## TiSi (space group Pnma), randomly placed Si vacancies, 12.0 per 100 lattice sites, or 24% of the Si sites, begun with parallel moments
DFT (PBEsol) results
remark: the lattice partly rebuilt itself on relaxing; a cell changed shape, which a film might not allow; not fully relaxed; relaxed without spin
typical Si–Si nearest-neighbor distance: 2.36 Å
typical distance d(Si–Ti) to the closest Ti atom: 2.50 Å
typical Ti–Ti nearest-neighbor distance: 2.99 Å